Computed values

* bare TiSi2 (001) substrate (C54 phase), surface Ti atom (bonded to 7 Si, and to O and N of the adsorbate; 0.1 Å above the adsorbate-free surface's top heavy atom) beside intact adsorbed N2O, θ = 0.64 nm⁻²: r2SCAN ΔSCF on r2SCAN+rVV10 geometries (remark: its lab check passed, but had no case like this; the thin slab distorts; the surface is metastable, as it has a lower form; at best metastable, as a reacted form is lower) Ti 2p3/2 BE shift from the substrate signal 0.76 eV, Ti 2p3/2 core-level shift excluding final-state screening, relative to the same line of the substrate 0.95 eV, Ti 2p3/2 XPS shift due to final-state effects, measured from the substrate's own peak -0.19 eV
* TiN(100) (clean surface), surface Ti atom (bonded to 5 N, and to Cl of the adsorbate; level with the adsorbate-free surface's top heavy atom; one of 4 alike) beside intact adsorbed TiCl4, θ = 0.86 nm⁻²: RPBE ΔSCF on r2SCAN+rVV10 geometries (remark: its lab check passed, but had no case like this) Ti 2p3/2 BE shift from the substrate signal 0.13 eV
* bare a-InGaZnO4, Ti atom (bonded to 4 Cl, and to 2 O of the surface) of intact adsorbed TiCl4, θ = 0.86 nm⁻²: r2SCAN ΔSCF on r2SCAN+rVV10 geometries (remark: not checked against measurements; one small patch, and a learned potential made the glass; less sure, as electrons probably drifted into a level that the hole pulls down; less sure for a transition metal in a compound) shift in Ti 2p3/2 core ionisation energy relative to titanium attached to 4 Cl in TiCl4 gas -0.87 eV, final-state relaxation contribution to the Ti 2p3/2 chemical shift from titanium bonded to 4 chlorine atoms in the free TiCl4 molecule -1.63 eV
* hydroxylated anatase TiO2(001) at a terminal OH coverage of 4.7 nm⁻², surface Ti atom (bonded to 4 O, and to O of the adsorbate; 1.5 Å below the adsorbate-free surface's top heavy atom) beside the adsorbed product of the step OH* + CF3COOH → O2CCF3* + H2O, θ = 0.78 nm⁻²: PBEsol ΔSCF on r2SCAN+rVV10 geometries (remark: its lab check passed, but had no case like this; the real surface's full reconstruction is left out; the product may have lower forms; less sure for a transition metal in a compound) Ti 2p3/2 BE shift from the substrate signal -0.05 eV